gaseous AlH2(OH) (name: dihydrido(hydroxo)aluminium) was studied in CCSD(T)//ωB97X-D3(BJ) (remark: not checked against measurements), where its vertical IP equals 11.27 eV and its adiabatic ionisation energy equals 10.45 eV.
Within B2GP-PLYP-D3(BJ)//ωB97X-D3(BJ), gaseous IrCl(CO)3 (name: tricarbonylchloroiridium) (remark: not checked against measurements) is found to have a vertical IP of 9.35 eV, an adiabatic ionisation energy of 9.29 eV, an EA (vertical) of 1.27 eV, an adiabatic electron affinity EA_ad of 1.56 eV and a vertical photodetachment energy of the anion of 1.75 eV.
Within CCSD(T)//ωB97X-D3(BJ), gaseous CoOBr (name: bromooxocobalt) (remark: not checked against measurements) is found to have a vertical IP of 10.59 eV, an IE_ad (rearranged cation structure) of 10.41 eV, an EA (vertical) of 2.80 eV, an adiabatic electron affinity EA_ad of 2.84 eV and a vertical photodetachment energy of the anion of 2.92 eV.
Within ωB97M-V//ωB97X-D3(BJ), gaseous AlCl(SH) (name: chloro(sulfanyl)aluminium) (remark: not checked against measurements) is found to have a vertical IP of 8.25 eV, an adiabatic ionisation energy of 7.37 eV, an EA (vertical) of 1.72 eV, an adiabatic electron affinity EA_ad of 2.22 eV and a vertical photodetachment energy of the anion of 2.59 eV.
gaseous As(SiH3)3 (name: tris(silyl)arsine) was studied in ωB97M-V//ωB97X-D3(BJ) (remark: not checked against measurements), where its vertical IP equals 9.27 eV, its adiabatic ionisation energy equals 8.10 eV, its adiabatic electron affinity EA_ad equals 0.00 eV and its vertical photodetachment energy of the anion equals 1.53 eV.
gaseous Sr(allyl)2 (name: bis(allyl)strontium) was studied in ωB97M-V//ωB97X-D3(BJ) (remark: not checked against measurements), where its vertical IP equals 7.11 eV, its adiabatic ionisation energy equals 6.50 eV, its adiabatic electron affinity EA_ad equals 0.31 eV and its vertical photodetachment energy of the anion equals 0.52 eV.
Within ωB97M-V//ωB97X-D3(BJ), gaseous TaCl5(py) (name: pentachloro(pyridine)tantalum) (remark: not checked against measurements) is found to have a vertical IP of 10.38 eV, an adiabatic ionisation energy of 9.47 eV, an EA (vertical) of 2.03 eV, an adiabatic electron affinity EA_ad of 2.36 eV and a vertical photodetachment energy of the anion of 2.61 eV.
gaseous GaCl2(SMe) (name: dichloro(methanethiolato)gallium) was studied in ωB97M-V//ωB97X-D3(BJ) (remark: not checked against measurements), where its vertical IP equals 9.81 eV, its adiabatic ionisation energy equals 9.39 eV, its EA (vertical) equals 0.03 eV, its adiabatic electron affinity EA_ad equals 1.49 eV and its vertical photodetachment energy of the anion equals 2.70 eV.